crystal, symmetry, system, method, remark, result, observed
La3As2Se, Immm, on the lattice of La3As2S, r2SCAN, -, mean distance to the closest neighbouring atom 3.028 Å; average of the 6 shortest interatomic distances from the Se site 3.077 Å, -
tetragonal GaOSc2Y, P4/mmm, -, SevenNet-l3i5 (machine-learned potential), -, lowest zone-center optical phonon frequency (negative if imaginary) 64.57 cm⁻¹, -
orthorhombic Ga2S3, Imm2, -, HSE06, -, theoretical Eg (direct) 2.767 eV, "Ga2S3 (α, monoclinic, Cc): optical gap = 3.44 eV"
tetragonal CuGe2MnY, I-4m2, -, r2SCAN, -, formation energy -0.57 eV per atom, -
CdI2-type GeTe2, -, -, LDA, -, DOS near EF (about ±0.2 eV) 0.536 states/eV per atom; ⟨vF⟩ 11.07 10⁵ m/s, -
hexagonal BeSe2Sn, P63mc, -, BEEF-vdW, -, formation energy -0.47 eV per atom, -
tetragonal Ca2NSnZn, P4/mmm, in the Ca2MgSnN lattice, PBEsol, -, theoretical E_gap 0.00 eV, -
La2AlSbTe6, Cm, -, r2SCAN+D3(BJ), -, directionally averaged hole effective mass (harmonic mean) 0.528 m0, -
Ta2WV2C5, P3m1, -, PBEsol, -, lowest zone-center optical phonon frequency (negative if imaginary) 62.49 cm⁻¹, -
hexagonal Al3Mg2Rh, P63/mmc, -, HSE06, -, DOS near EF (about ±0.4 eV) 0.314 states/eV per atom, -
L21 AlCo2Nb, -, +1.6% (001) biaxial strain, HSE06, without LO-TO splitting, highest optical phonon frequency at Γ 316 cm⁻¹, -
rhombohedral Cd3Hg2S4Te, R3m, -, PET-OMat-S+D3(BJ) (machine-learned potential), -, bulk modulus B0 52 GPa, -
monoclinic SSe3TeZn5, Cm, +1% (001) biaxial strain, r2SCAN0, -, theoretical E_gap 2.98 eV, -
trigonal Al3CuNiRu, P3m1, -, r2SCAN, -, formation energy -0.55 eV per atom, -
CoAl4As4Se, R3m, -, optB88-vdW, doubtful: it includes the strain energy of another functional's geometry, formation energy -0.44 eV per atom, -
orthorhombic Al3AsP2, Imm2, -, PBEsol, -, theoretical E_gap 1.33 eV, -